gas-phase ligand exchange between WOCl4 and AlI3 to form WOCl3I and AlClI2; ωB97X-D3(BJ); W-I distance (new bond in the first product): 2.62 Å; W-I Mayer bond order (new bond in the first product): 1.12; Hirshfeld charge on the W in the first product: 0.63 e